Formula	Case	Method	Remark	Result
a free-standing (001) film of 6 cation layers cut from polar orthorhombic (Pca21) Hf0.5Zr0.5O2	polar axis c, Hf and Zr in alternate planes, with 3 H2O taken up on each face per 26 Å² cell, faces named by its polarization as cut	HSE06 on r2SCAN+rVV10 geometries	the same calculation in r2SCAN+rVV10 missed its lab check; the film left that phase as it relaxed, and what it became depends on the search; rough, as the bare film leaves this phase	ΔE_ads per H2O vs. the bare slab (exothermic if negative) -0.957 eV
slab model of the tetragonal ZrO2 (100) surface (P42/nmc, free-standing, 8 cation layers)	indices for (a, b, c) = (3.6, 3.6, 5.2) Å, 1 NH3(ads) per 37 Å² on each side	PBEsol on r2SCAN+rVV10 geometries	not checked against measurements; it may have no barrier to the lower form; rough, as the bare film leaves this phase; only metastable	ΔE_ads per NH3 vs. the bare slab (exothermic if negative) -0.601 eV
a free-standing (112) film of 8 cation layers cut from tetragonal (P42/nmc) HfO2	indexed on a 3.6 × 3.6 × 5.2 Å cell, with 1 × (3 O replaced by 2 N) on each face per 36 Å² cell	r2SCAN on r2SCAN+rVV10 geometries	not checked against measurements; the bare film is only metastable; it may have no barrier to the lower form; only metastable	total energy change from the clean film per replacement of 3 O by 2 N, with NH3 uptake and H2O release (exothermic if negative) 4.216 eV